Simulation summary

Task: estimate the PBEsol result for the v_In⁰ defect in 2H delafossite CuInO2 (32-atom supercell, elemental reference states).
Answer: E_f 6.07 eV

Task: estimate the r2SCAN result for InGaTe5 (I-4).
Answer: V/N 34.4 Å³ per atom